Calculated properties

Calculations on a short-circuited capacitor of tetragonal P42/nmc ZrO2(100) with N-terminated TiN(111) electrodes (8 cation monolayers, lattice of the polar phase, pc indices, fourfold axis in the plane, pointing along the polar phase's long axis, NaCl-structure TiN pseudomorphically strained to the film, abrupt interfaces, one domain) with HSE06 band edges on the r2SCAN+rVV10 line-up (remark: this method missed its lab check; an electrode reconstructed) yield an electron barrier (mean of both interfaces) of 2.20 eV and a hole barrier (mean of both interfaces) of 3.54 eV.

Calculations on the reaction Ti(CH3CH(CH3)O)4* → Ti(CH3CH(CH3)O)3* + CH3CH(CH3)O* on Si-terminated C54-TiSi2(111) precovered with 3.3 N(CH3)2 per nm² (A = 1.82 nm²) with harmonic transition-state theory on RPBE//rev-vdW-DF2 (remark: only an estimate, as no saddle converged; may be too fast, as any rise to the separated fragments isn't counted) yield a log10 of the reaction probability per collision from the gas (300 °C, if the layer doesn't block it) of -35.4.